DFT results

A sheet of Sn2PtS6 in C2/m (2 layers) was studied in GAM, where its electron band mass equals 0.73 m₀.

Al$_4$Se$_5$S in Cm, no. 8 was studied in HLE16, where its electron band mass equals 0.35 m₀.

Within rev-vdW-DF2, a freestanding sheet of WMoS$_2$Se$_2$ in Pmc2$_1$, no. 26 (layer number N = 1) (remark: doubtful) is found to have an electron band mass of 0.47 m₀.

Within GGA-PBEsol, Sc$_6$Bi$_2$Se$_{11}$S in Pm, no. 6 is found to have an electron band mass of 1.06 m₀.

Cs2HOCl in P21/m was studied in r²SCAN, where its electron band mass equals 0.41 m₀.

A freestanding sheet of In$_2$Ga$_4$Te$_3$S$_3$ in Cm, no. 8 (2 layers thick) was studied in rVV10, where its electron band mass equals 0.27 m₀.

Sc3NO3 in P21/m was studied in GGA-PBEsol (remark: doubtful), where its electron band mass equals 0.42 m₀.

Y$_2$SnTe$_4$ in C2/m, no. 12 was studied in HSE, where its electron band mass equals 0.28 m₀.

AlGaGe$_2$S$_6$ in P312, no. 149 was studied in r²SCAN+D3(BJ), where its electron band mass equals 0.23 m₀.

Within r²SCAN, TlAsP$_2$Se$_6$ in P2$_1$, no. 4 is found to have an electron band mass of 0.52 m₀.

Within GGA-PBEsol, K2AlGaSe4 in C2 is found to have an electron band mass of 0.26 m₀.

Within LDA, BaCa3W2O6F8 in P1 (remark: doubtful) is found to have an electron band mass of 2.92 m₀.